Computed values

PBE predicts that rock-salt indium nitride(001) (9.4 Å thin film) (remark: doubtful) has a near-Fermi-level density of states (DOS, window half-width ≈ 0.2 eV) of 0.084 states/eV per atom.

PBE predicts that WTaO4 [P-421m] has a cell parameter a of 4.963 Å, a lattice parameter c of 5.700 Å, a mass per unit volume of 10.14 g/cm3, a mean nearest-neighbor separation of 2.008 Å and a smallest interatomic separation of 1.957 Å.

HSE06@PBE gives BaSrF4(100) [Pmn21] (4.0 Å thin film) a calculated energy band gap of 8.38 eV.

r2SCAN+rVV10 predicts that fcc rhodium(311) (9.1 Å thin film) has a workfunction of 4.90 eV. Experiment gives Rh (Fm-3m) a work function of 4.98 eV (thermionic).

r2SCAN+rVV10 predicts that Ga substituting for Si (site 2 of 2) in alpha-Si3N4 [P31c] (1 in 12) (remark: doubtful: it includes the strain energy of another functional's geometry) has a substitution energy E_sub of 3.90 eV.

PBE predicts that LiCuAgTeS3I [P1] has a directional harmonic mean hole mass ⟨1/mh*⟩⁻¹ of 0.674 m₀, a polycrystalline shear modulus in the Voigt-Reuss-Hill approximation of 9.70 GPa, a polycrystalline Young's modulus (Hill) of 26.37 GPa, an ω_max(Γ) of the simulation cell of 325.1 1/cm and an E_mix (ref. Li2CuTeS3I and CuAg2TeS3I, both Cm) of 0.221 meV per atom.

LDA predicts that substitutional sulfur on the bromine site in a sheet of ZrAsBr (site fraction 1/12) has a substitution energy E_sub of 0.93 eV.

r2SCAN+rVV10 gives a sheet of In2SeS [Cm] (2 ML) (remark: doubtful) an E_vac − E_CBM of 4.41 eV.